{"compound": "the aqueous cleavage of the Ge-H bond of Ge(GeH3)2F-H (a cluster model of germanium) by water", "system": "3 further explicit waters, in pure water, associative path", "method": "ωB97M-V/SMD//B3LYP-D4", "remark": "this method missed its lab check; ωB97M-V's barriers for Ge and SiGe are far above those from measured etch rates", "gas-phase electronic part of the Gibbs energy barrier at 25 °C [kJ/mol]": 141.3, "continuum solvation part of the Gibbs energy barrier at 25 °C [kJ/mol]": -40.6, "zero-point part of the Gibbs energy barrier at 25 °C [kJ/mol]": -7.9, "thermal enthalpy part of the Gibbs energy barrier at 25 °C [kJ/mol]": -1.9, "entropic (-TΔS) part of the Gibbs energy barrier at 25 °C [kJ/mol]": 49.8}
{"compound": "non-crystalline In-Ga oxide of metal composition In:Ga = 2:1", "system": "In atom (neighbours O at 2.08, 2.08, 2.14, 2.23 and 2.24 Å; nearest metal Ga at 2.93 Å; 4.87 Å from the defect) at an O vacancy (charge +1; the missing O was bonded to 4 In; nearest metals In at 2.1 Å, In at 2.2 Å, In at 2.3 Å, In at 2.7 Å and Ga at 3.6 Å)", "method": "LAK on r²SCAN geometries", "remark": "a learned potential made the glass; this form is never the stable one in HSE06", "net s spin on the atom (in its PAW sphere) [electrons]": 0.003, "net p spin on the atom (in its PAW sphere) [electrons]": 0.002, "net d spin on the atom (in its PAW sphere) [electrons]": 0.000}
{"compound": "monoclinic ZnGaInO₄", "space_group": "P2/m, no. 10", "system": "N(O)–V(In) complex, Ga and Zn ordered in rows, charge +4, C1 symmetry, atom: the defect's N, with 3 O as neighbours", "method": "DFT-r2SCAN", "remark": "the structure may be metastable in r2SCAN", "on-site force constant (stiffest axis, with all other atoms held) [eV/Å²]": 84.0, "on-site force constant (middle axis, with all other atoms held) [eV/Å²]": 57.6, "on-site force constant (softest axis, with all other atoms held) [eV/Å²]": 24.0}
{"compound": "VF₆³⁻ (aq)", "system": "oct., spin mult. 3", "method": "B3LYP-D4/C-PCM with 12 explicit outer waters", "mean bond length from V to F [Å]": 1.964, "number of hydrogen bonds donated to the outer waters": 0.00, "number of hydrogen bonds accepted from the outer waters": 10}
{"compound": "stepped 4H-SiC(0001) surface with bilayer steps, H-terminated except at the reaction site", "system": "reaction SiH2(g) + CH3* → CH2(SiH3)* (insertion in a surface bond) at a surface C atom at a step's edge, neighbouring C site occupied by H, cell area 2.62 nm²", "method": "r²SCAN+rVV10", "remark": "not checked against measurements; a structure isn't fully relaxed", "transition-state energy (relative to the separated reactants) [eV]": 0.27}
{"compound": "amorphous In-Ga-Zn-O (In:Ga:Zn = 3:1:1)", "system": "In atom (bonded to 5 O; 2.23 Å from the defect) at an O vacancy (charge +2; the missing O was bonded to 3 In; nearest metals In at 2.2 Å, In at 2.2 Å, In at 2.7 Å, In at 3.4 Å and In at 3.6 Å)", "method": "LAK on r²SCAN geometries", "remark": "such values missed their lab check, which had only other elements; a learned potential made the glass; includes a lasting rearrangement of the glass; the sign means little, as η is near 1", "quadrupole coupling C_Q of ¹¹⁵In [MHz]": -239}
{"compound": "reaction Ru(EtCp)2* → Ru(EtCp)* + (EtCp)* on Ru(0001) precovered with 0.6 (EtCp) per nm²", "system": "1.59 nm² surface supercell", "method": "rev-vdW-DF2", "remark": "this method missed its lab check on clean surfaces' barriers; the clean surface's value is doubtful; DFT didn't follow the whole path", "energy of the transition state less that on the clean surface, both relative to the gas [eV]": -0.11}
{"compound": "cubic AlRh", "space_group": "Pm3̄m, no. 221", "system": "suspended 0.49 nm diameter [110]-oriented nanowire, wire stoichiometry Al₃Rh₃, 6 atoms in the 1D unit cell, temperature 300 K, axial current flow", "method": "DFT-r2SCAN", "remark": "not checked against measurements", "ballistic conductance (Fermi level shifted by -0.2 eV) [G₀]": 2.90, "ballistic conductance (Fermi level shifted by -0.1 eV) [G₀]": 1.27, "ballistic conductance (Fermi level shifted by +0.1 eV) [G₀]": 0.802, "ballistic conductance (Fermi level shifted by +0.2 eV) [G₀]": 1.77}
{"compound": "OH-terminated amorphous SiO₂ (4.1 OH nm⁻²)", "system": "etch step (*O)2SiF2 + CH2F2(g) → (*O)SiF3 + *OCH2F (CH2F2 breaking the Si-O back bond; once the site has reacted with 1 HF), reacting Si: initial d(Si-F) = 1.57, 1.58 Å, d(Si-O) = 1.60, 1.61 Å, 1.61 Å bond broken, 1.45 nm² supercell", "method": "HSE06-D3(BJ)//r²SCAN+rVV10 with a CCSD(T) cluster correction", "remark": "r2SCAN+rVV10 missed its lab check on barriers; one patch of a glass that a learned potential made; one site of one small amorphous model; the surface is metastable, as it has a lower form", "activation barrier (from the adsorbed state) [eV]": 2.64, "transition-state energy (relative to the separated reactants) [eV]": 2.19, "reverse barrier [eV]": 2.61}
{"compound": "OH-terminated amorphous Al₂O₃ (7.2 OH nm⁻²)", "system": "O atom (in CH3O3S; bonded to S, and to Al of the surface) of reacted MeSO3H (split into CH3O3S (on Al) and H (on O)), 0.90 nm⁻² coverage", "method": "HSE06 ΔSCF on r²SCAN+rVV10 geometries", "remark": "its lab check passed, but had no case like this; one small patch, and a learned potential made the glass; the surface is metastable, as it has a lower form; other products may be lower", "core-level O 1s binding energy (from the vacuum level of the adsorbate-free surface, calibrated to one measured line) [eV]": 537.75, "core-level O 1s binding-energy shift (relative to the substrate's own line) [eV]": 1.76}
{"compound": "rhombohedral Bi₂Te₃", "system": "Crᵢ defect", "method": "DFT-HSE06", "remark": "a lower state may be missing; a further charge may be stable; this method missed its lab check", "highest stable charge [e]": 2, "lowest stable charge [e]": 0.00}
{"compound": "bixbyite In₂O₃", "system": "C(O)–Hᵢ complex, lowest-energy configuration for each charge state", "method": "DFT-r2SCAN", "remark": "not checked against measurements", "relaxation volume (charge -1, Fermi level at the valence band top) [Å³]": 7.6, "relaxation volume (charge -1, Fermi level at the conduction band bottom) [Å³]": 2.2, "slope of the formation energy with tensile biaxial strain in the (001) plane (charge -1, Fermi level at the valence band top, minimum over orientations) [meV/%]": -97, "slope of the formation energy with tensile biaxial strain in the (001) plane (charge -1, Fermi level at the valence band top, maximum over orientations) [meV/%]": -65, "slope of the formation energy with tensile strain under uniaxial stress along [110] (charge -1, Fermi level at the valence band top, minimum over orientations) [meV/%]": -37, "slope of the formation energy with tensile strain under uniaxial stress along [110] (charge -1, Fermi level at the valence band top, maximum over orientations) [meV/%]": -19}
{"compound": "isolated neutral Ba–Bi diatomic system", "system": "lowest-energy state found, with respect to the isolated atoms", "method": "scalar-relativistic LDA", "remark": "not checked against measurements", "interaction energy (0.9 Å apart) [eV]": 617.2, "interaction energy (1 Å apart) [eV]": 396.1, "interaction energy (1.1 Å apart) [eV]": 260.3}
{"compound": "tetragonal AlRe₂", "space_group": "I4/mmm, no. 139", "system": "Alᵢ defect, lowest-energy non-dumbbell interstitial found, in an open site", "method": "r²SCAN + dilute-defect thermodynamics", "remark": "not checked against measurements", "effective (Arrhenius) formation energy at 300 °C (stoichiometric crystal) [eV]": 7.54, "effective (Arrhenius) formation energy at 300 °C (0.2 at.% excess Al) [eV]": 6.62, "effective (Arrhenius) formation energy at 300 °C (0.2 at.% excess Re) [eV]": 8.47}
{"compound": "gas-phase ion-pair formation e⁻ + MoO(acac)2 → Mo(acac)2⁺ + O⁻ + e⁻", "system": "acac: acetylacetonato", "method": "r²SCAN-D4//ωB97X-D3(BJ)", "remark": "not checked against measurements", "thermochemical threshold energy at 0 K [eV]": 10.22}
{"compound": "SiCl₂OC(CH₃)(CHC(CH₃)(O))* → acac* + SiCl₂* on Ni/Si-terminated NiSi(111)", "system": "acac: acetylacetonate", "method": "rev-vdW-DF2", "remark": "not checked against measurements; the surface itself rearranges", "reaction energy (each species adsorbed separately) [eV]": 0.16}